formula, space group, system, method, work function [eV]
V3O4, I4/mmm, (100) surface, r²SCAN, 3.0
Co2La, "I41/amd, tetragonal", (110)-oriented surface, r²SCAN, 3.2
ZrFe2Co6Al3, Immm, (100) surface, r²SCAN, 4.5
PtIrCoFe6, "P-3m1, trigonal", (11-20)-oriented surface, r²SCAN, 4.9